Computed values

a-InGaZnO4 (low density, 4.75 g/cc), O atom (bonded to 1 In, 1 Ga and 2 Zn; 3.41 Å from the defect) at interstitial H (charge +1; as a hydroxyl; nearest metals Zn at 2.4 Å, Ga at 2.5 Å, Zn at 2.7 Å, Zn at 3.3 Å and Zn at 3.3 Å) / HSE06 on r2SCAN geometries (remark: such values missed their lab check; a learned potential made the glass; includes a lasting rearrangement of the glass) / nuclear quadrupole coupling constant C_Q of ¹⁷O: -1.77 MHz